First-principles data

[DFT (r2SCAN)] Σ17 (530)[001] symmetric tilt boundary in bcc molybdenum containing nickel impurities, solute coverage 1.15 atoms/nm² (remark: this method missed its lab check): segregation energy from its most stable site in bulk Mo (negative if bound) (most stable site) = -1.28 eV